DFT results

DFT (r2SCAN) predicts that CrPd5Zn2 in Pbam has a ΔEf of -0.34 eV atom⁻¹.